DFT results

LDA (VWN) gives NdSH [P4/nmm, no. 129] a highest spin moment of any atom of 3.088 μ_B. GFN1-xTB (tight binding) predicts that In4PAs2Sb [R3m] (remark: without LO-TO splitting) has a maximum zone-center phonon frequency (no LO-TO splitting) of 327 cm-1. AM05 gives the Pd-In-Al compound Pd2In3Al [Cmmm, no. 65] a DOS within ~0.4 eV of E_F of 0.391 states/eV per atom. LDA predicts that LiFeF3 [Cmc21] (+1.2% biaxial strain in the (001) plane) has a mean atomic volume of 9.9 A^3/atom.